Computed values

At the HSE06 level, Zn2GaO2N (Cmc21) shows a calculated E_g of 2.39 eV.